Computed values

Formula; Space group; Method; Remark; Result
VCu8; I4/mmm; HSE; "not the ground state; doubtful: it includes the strain energy of another functional's geometry"; ΔE_f 0.05 eV/atom
monoclinic GaIn5N3PAs2; Cm; GGA-PBEsol; -; ΔE_f 0.02 eV/atom
tetragonal GaZn2LiO4; I-42m; DD-r2SCANH; -; "computed largest eigenvalue gap in the neighborhood of the Fermi level 4.898 eV; computed energy of the lowest unoccupied state relative to the highest occupied state 4.898 eV"
orthorhombic Cd2ZnMgO4; Pmmm; GGA-PBEsol; doubtful: the cell and its end members may not have kept one structure; MgCd3O4–MgZn3O4 mixing energy (Pmmm endmembers as reference) 85.14 meV/atom